Simulation summary

Crystal  Space group  Case  Functional  Remark  Lowest eigenvalue of the saddle-point elastic dipole tensor relative to the orientation-averaged ground state (positive for lattice expansion) [eV]  Intermediate principal component of the activation elastic dipole, saddle point minus orientation-averaged ground state (positive if it expands the crystal) [eV]  ΔP_max, largest principal elastic dipole of the transition state after subtracting the orientation-averaged ground-state dipole (positive for dilatation of the crystal) [eV]
alpha-Ti  P6_3/mmc  Ga–vacancy pair moving on the Ti sublattice, path: the lowest for long-range travel within one plane  DFT (PBEsol)  a rival form or path lies close; this method missed its lab check  -3.1  -1.7  9.2
bcc Nb  -  W–vacancy pair moving on the Nb sublattice, path: the lowest for long-range travel  RPBE  a rival form or path lies close; an unconfirmed saddle; the same calculation in PBEsol missed its lab check  -4.1  2.2  2.2
cubic diamond (C)  -  N interstitial migration, path: the lowest for long-range travel, charge 0  DFT (PBEsol)  the same calculation in r2SCAN missed its lab check  -17.1  -10.7  28.3
alpha-quartz SiO2  P3221  Pd migration by the interstitial mechanism, path: the lowest for long-range travel along one line, charge +1  hybrid DFT (HSE06)  a rival form or path lies close; the supercell may bias an open shell's anisotropy; not checked against measurements  -0.8  0.0  3.6
fluorite-type CoSi2  Fm-3m  Pt–vacancy pair moving on the Co sublattice, path: the lowest for long-range travel  DFT (r2SCAN)  a rival form or path lies close; not checked against measurements  6.0  7.0  11.5
wurtzite AlN  P6_3mc  S–vacancy pair moving on the N sublattice, path: the lowest for long-range travel within one plane, charge +2  hybrid DFT (HSE06)  the pair may not be bound; a rival form or path lies close; not checked against measurements  -5.6  2.7  12.7
3C-SiC  F-43m  Mn interstitial migration, path: the lowest for long-range travel, charge +2  DFT (r2SCAN)  not checked against measurements  -6.7  9.8  9.8
hexagonal close-packed Ru  -  O interstitial migration, path: the lowest for long-range travel along one line  RPBE  the same calculation in PBEsol missed its lab check  -18.6  8.9  8.9